Simulation summary

1. adsorbate-free GaN(10-10), recoil ejection of N from the surface, kick along the outward normal to the N atom, which has 4 N-Ga bonds to the surface and lies 0.91 Å below the highest atom, 0.99 nm² cell at 0 K, one trajectory after a recoil of 9.16 eV: r2SCAN molecular dynamics normal component of the N kinetic energy after 4.89 fs 8.21 eV, normal component of the N kinetic energy after 10.14 fs 6.83 eV, normal component of the N kinetic energy after 14.96 fs 5.23 eV, normal component of the N kinetic energy after 21.94 fs 3.36 eV, normal component of the N kinetic energy after 30.68 fs 2.02 eV, normal component of the N kinetic energy after 42.5 fs 0.94 eV
2. molybdenum (space group Im-3m), Sc solute: RPBE on r2SCAN geometries (remark: the same calculation in r2SCAN missed its lab check on differences between solutes) Q_vac (equilibrium, from the most stable site) 3.95 eV